| crystal | symmetry | system | functional | remark | result |
|---|---|---|---|---|---|
| C$_{2}$Ga$_{2}$TaV$_{3}$(11$\bar{2}$0) surface | P3m1 | 7.4 Å film | BLYP | - | density of states within about 0.2 eV of the Fermi energy 0.737 states/eV per atom |
| GaSbSr(1 1 0) surface | Pnma | 8.3 Å film | AM05 | - | density of states within about 0.2 eV of the Fermi energy 0.180 states/eV per atom |
| CrGeMnV | F$\bar{4}$3m | - | r²SCAN | doubtful | density of states within about 0.2 eV of the Fermi energy 0.516 states/eV per atom; Fermi velocity averaged over the Fermi surface 2.593 10⁵ m/s; spin polarisation near the Fermi level -99.82 %; highest spin magnetic moment among all atomic sites 1.802 μ_B |
| Bi$_{3}$La | - | (100) thin film, about 9 Å thick ({110} on the underlying tetragonal axes) | GGA-PBEsol | - | density of states within about 0.2 eV of the Fermi energy 0.666 states/eV per atom |
| In$_{2}$Sn(0 0 1) surface | C2/m | 19.5 Å film | BEEF-vdW | - | density of states within about 0.2 eV of the Fermi energy 0.478 states/eV per atom |
| BiIn$_{4}$ | C2/m | - | r²SCAN | - | density of states within about 0.2 eV of the Fermi energy 0.439 states/eV per atom |
| Pt$_{2}$Sc$_{3}$Sn$_{3}$(10$\bar{1}$0) surface | P$\bar{6}$2m | 6.4 Å film | GGA-PBEsol | - | density of states within about 0.2 eV of the Fermi energy 0.603 states/eV per atom |
| CuLaNiSi$_{2}$(1 0 0) surface | I$\bar{4}$m2 | 8.2 Å film | r²SCAN | - | density of states within about 0.2 eV of the Fermi energy 0.706 states/eV per atom |
| Ti5Te4 | I4/m | (110) surface, 7.1 Å film | HISS | - | density of states within about 0.2 eV of the Fermi energy 0.407 states/eV per atom |
| Al$_{4}$Ta$_{2}$Zr | I4/mmm | - | mTASK | - | density of states within about 0.2 eV of the Fermi energy 0.249 states/eV per atom |
| GeNiPt$_{5}$Si$_{2}$(1 0 0) surface | I$\bar{4}$m2 | 5.8 Å film | r²SCAN | doubtful: the cell's symmetry or starting geometry may have kept it from a lower structure | density of states within about 0.2 eV of the Fermi energy 0.372 states/eV per atom |
| Mg$_{5}$Pt$_{2}$(0 0 1) surface | C2/c | 3.7 Å film | mTASK | doubtful | density of states within about 0.2 eV of the Fermi energy 0.375 states/eV per atom |
| AuFe$_{2}$Pt | - | (110) thin film, about 8 Å thick, with Ag for the outermost Au | v2-sregTM | - | density of states within about 0.2 eV of the Fermi energy 0.704 states/eV per atom; spin polarisation near the Fermi level -55.03 %; highest spin magnetic moment among all atomic sites 3.084 μ_B |
| Lu2Ni2In | P4/mbm | (100) surface, 7.2 Å film | GGA-PBEsol | doubtful | density of states within about 0.2 eV of the Fermi energy 0.745 states/eV per atom |
| CoNbTi$_{2}$(1 1 0) surface | P4/mmm | 4.2 Å film | MVS | - | density of states within about 0.2 eV of the Fermi energy 0.728 states/eV per atom |
| Au$_{2}$Ni$_{4}$Sn$_{7}$ | - | (001) thin film, about 8 Å thick (on the ordered crystal's own axes), with Si for the outermost Sn | r²SCAN | - | density of states within about 0.2 eV of the Fermi energy 0.538 states/eV per atom |
| Ir$_{3}$Se$_{2}$Te$_{4}$(1 1 0) surface | C2/m | 7.7 Å film | N12 | - | density of states within about 0.2 eV of the Fermi energy 0.584 states/eV per atom |
| Te$_{5}$Ti | Cmcm | isolated sheet, 2 layers | HSE06+D3(BJ) | - | density of states within about 0.2 eV of the Fermi energy 0.075 states/eV per atom |
| Al$_{3}$IrPd$_{2}$Y$_{3}$(10$\bar{1}$0) surface | P$\bar{6}$2m | 12.1 Å film | HSE | - | density of states within about 0.2 eV of the Fermi energy 0.553 states/eV per atom |
| TaRu | - | (010) film, about 10 Å thick, with Cu for the outermost Ru | WC | - | density of states within about 0.2 eV of the Fermi energy 0.849 states/eV per atom |
| VW | - | (001) film, about 9 Å thick ({110} on the underlying cubic axes), with Cr for the outermost V | GGA-PBEsol | - | density of states within about 0.2 eV of the Fermi energy 0.854 states/eV per atom |
| AgAl$_{4}$Ni$_{3}$(1 1 0) surface | P4/mmm | 4.1 Å film | HSE | doubtful | density of states within about 0.2 eV of the Fermi energy 0.332 states/eV per atom |
| Al$_{8}$CoCu$_{2}$(0 0 1) surface | C2/m | 5.0 Å film | r²SCAN | - | density of states within about 0.2 eV of the Fermi energy 0.374 states/eV per atom |
| Ge$_{2}$Ni$_{3}$ | R$\bar{3}$m | - | r²SCAN | - | density of states within about 0.2 eV of the Fermi energy 0.567 states/eV per atom |
| Au$_{2}$InLu$_{2}$(1 0 0) surface | P4/mbm | 3.9 Å film | GGA-PBEsol | doubtful | density of states within about 0.2 eV of the Fermi energy 0.754 states/eV per atom |
| Co$_{3}$NiPt$_{3}$ | R3m | - | GAM | - | density of states within about 0.2 eV of the Fermi energy 1.071 states/eV per atom; spin polarisation near the Fermi level -66.77 %; highest spin magnetic moment among all atomic sites 2.050 μ_B |
| In$_{2}$PtSc(1 0 0) surface | I4/mmm | 11.2 Å film | r²SCAN | - | density of states within about 0.2 eV of the Fermi energy 0.509 states/eV per atom |
| Mg4ZnIn5 | P-1 | - | r2SCAN+D3(BJ)-ATM | doubtful | density of states within about 0.2 eV of the Fermi energy 0.336 states/eV per atom |
| Co$_{2}$Ga$_{2}$Y(1 0 0) surface | I4/mmm | 6.0 Å film | r²SCAN | - | density of states within about 0.2 eV of the Fermi energy 0.952 states/eV per atom |
| Fe$_{4}$Hf$_{5}$Mn | P4/mmm | - | MS1 | - | density of states within about 0.2 eV of the Fermi energy 0.286 states/eV per atom |
| Sc2CoSi2 | C2/m | (010) surface, 3.9 Å film | HSE | - | density of states within about 0.2 eV of the Fermi energy 0.362 states/eV per atom |
| Al$_{3}$Cu$_{3}$Ni$_{2}$(10$\bar{1}$0) surface | P$\bar{6}$2m | 5.6 Å film | r²SCAN | - | density of states within about 0.2 eV of the Fermi energy 0.587 states/eV per atom |